DFT results

## W4S5Se3 (space group Cm), Cm order with 25% unlike pairs
PBE+D3(BJ) results
E_f: -0.8 eV atom⁻¹

## Mo1 S1 Se1 (space group P3m1)
HSE06@PBE results
theoretical minimum direct band gap: 1.301 eV

## scandium tantalate (space group Pnc2), -1.6% [001] uniaxial strain
DFT-PBEsol results
unit-cell parameter a: 5.127 angstrom
lattice parameter b: 4.814 angstrom
lattice constant c: 5.575 angstrom
ρ: 6.998 g cm⁻³
mean NN distance: 1.949 angstrom
d_min(O–first shell): 1.915 angstrom

## rhombohedral antimony
DFT-PBE results
unit-cell parameter a: 4.379 angstrom
lattice constant c: 11.48 angstrom
ρ: 6.364 g cm⁻³
mean NN distance: 2.954 angstrom
observed: a = 4.308, c = 11.274 Å (α, 298 K, average of several determinations, X-ray diffraction), density 6.7 g/cm³ (rhombohedral, 293 K)